DFT results

Br trapped at a vacancy in Pt (Fm-3m) (vacancies in equilibrium, under 1 bar of Br2, if no compound forms) was studied in RPBE on rescaled r2SCAN geometries (remark: not checked against measurements; run without spin, though r2SCAN would give the crystal moments), where its log10 of the equilibrium concentration of dissolved Br in atoms per host atom at 100 °C equals -43.3, its log10 of the equilibrium concentration of dissolved Br in atoms per host atom at 400 °C equals -25.5 and its log10 of the equilibrium concentration of dissolved Br in atoms per host atom at 800 °C equals -17.1.